At the LAK level, Nb$_{3}$AlC (Pm$\bar{3}$m) shows an atomic volume of 16.5 Å3/atom. At the PBEsol level, CsKHgF6 (P3m1) (in the CsRbHgF6 lattice) (remark: without LO-TO splitting) shows a highest Γ-point phonon frequency of 441 cm⁻¹. At the PBEsol level, Au$_{3}$Cu (I4/mmm) (biaxially strained by -1.2% in the (100) plane) shows a density of states N(E) averaged over approximately E$_{F}$ ± 0.2 eV of 0.284 states/eV per atom, a ⟨v$_{F}$⟩ of 11.00 10⁵ m/s, an E$_{strained}$ − E$_{unstrained}$ of 0.542 meV atom⁻¹ and a mean in-plane stress σ$_{∥}$ (positive = tensile) of -0.819 GPa. According to rev-vdW-DF2, WTaSi2C4 (P3m1) (remark: doubtful: it includes the strain energy of another functional's geometry) has a ΔH$_{f}$ of 0.10 eV/atom. According to r2SCAN+SOC, Si$_{4}$Ge$_{3}$Sn (R3m) has a density of states N(E) averaged over approximately E$_{F}$ ± 0.2 eV of 0.069 states/eV per atom. According to r2SCAN+D3(BJ)+SOC, BaIn$_{2}$AgZn (I4mm) (using the BaMg$_{2}$AgZn cell parameters) has a computed E$_{g}$ of 0.00 eV. At the PBEsol level, TiCuZnGa (Pmmm) shows a Poisson's ratio ν$_{H}$ in the Hill approximation of 0.302, an isotropic aggregate V$_{P}$ of 5.315 km s⁻¹, a S-wave velocity of the polycrystalline material of 2.831 km s⁻¹ and a Θ$_{D}$ (elastic) of 391.6 K. At the PET-OMAD-S+D3(BJ) (machine-learned potential) level, WAlO$_{4}$ (C2/m) (biaxially strained by -2% in the (001) plane) shows a minimum optical phonon frequency ω$_{min}$ at the Γ point (imaginary modes negative) of 131.9 cm⁻¹.